DFT results

formula  symmetry  system  theory  remark  result
Ti₅AlC₂  P6̄m2  -  PBEsol  -  electronic DOS in a window of about ±0.2 eV centered on the Fermi energy 0.457 states/eV per atom; Hill shear modulus 98.06 GPa; polycrystalline Young's modulus (Hill) 239.8 GPa; C11 298.1 GPa; C12 91.94 GPa; C13 64.26 GPa
InSn  P4/mmm  ε_[100] = +1%, uniaxial  r²SCAN  -  electronic DOS in a window of about ±0.2 eV centered on the Fermi energy 0.489 states/eV per atom; mean magnitude of the group velocity on the Fermi surface 11.91 10⁵ m/s
Nb₃Mo₂Pd  P4/mmm  -  r²SCAN  -  electronic DOS in a window of about ±0.2 eV centered on the Fermi energy 0.857 states/eV per atom; directionally averaged bare plasma frequency 4.307 eV; free-carrier plasma energy in the ab plane 4.199 eV; intraband plasma energy for polarisation parallel to the c axis 4.515 eV; product of resistivity and electron mean free path, averaged over directions 11.64 10⁻¹⁶ Ω m²; basal-plane ρλ 11.68 10⁻¹⁶ Ω m²
SrNiCu₂  R3m  -  r²SCAN  -  electronic DOS in a window of about ±0.2 eV centered on the Fermi energy 0.454 states/eV per atom; mean magnitude of the group velocity on the Fermi surface 5.499 10⁵ m/s; directionally averaged bare plasma frequency 4.945 eV; free-carrier plasma energy in the ab plane 5.567 eV; intraband plasma energy for polarisation parallel to the c axis 3.375 eV; product of resistivity and electron mean free path, averaged over directions 13.75 10⁻¹⁶ Ω m²
WPt₂Ni  I4̄m2  with the lattice vectors of TaPt₂Ni  HSE06  -  electronic DOS in a window of about ±0.2 eV centered on the Fermi energy 0.394 states/eV per atom; spin polarization near the Fermi level 14.69 %; maximum local spin moment 0.870 μ_B
Mg₅In  R32  -  MS0  -  electronic DOS in a window of about ±0.2 eV centered on the Fermi energy 0.406 states/eV per atom
boron monoselenide  P6₃/mmc  -  LDA  -  electronic DOS in a window of about ±0.2 eV centered on the Fermi energy 0.196 states/eV per atom; mean magnitude of the group velocity on the Fermi surface 10.43 10⁵ m/s
TiPt₂Se₃Te₃  P3m1  -  HSE06+D3(BJ)  -  electronic DOS in a window of about ±0.2 eV centered on the Fermi energy 0.183 states/eV per atom
Au₂Cu₃  I4/mmm  at a pressure of 6 GPa  AM05  -  electronic DOS in a window of about ±0.2 eV centered on the Fermi energy 0.290 states/eV per atom
AuIn  I4₁/amd  -  r²SCAN  -  electronic DOS in a window of about ±0.2 eV centered on the Fermi energy 0.380 states/eV per atom
orthorhombic iridium monosilicide  -  -  OFR2  doubtful: the average over energy may be far from the value at the Fermi level itself, and can even change the other way  electronic DOS in a window of about ±0.2 eV centered on the Fermi energy 0.465 states/eV per atom
Zr4TiAg  P4/mmm  -  WC  -  electronic DOS in a window of about ±0.2 eV centered on the Fermi energy 1.259 states/eV per atom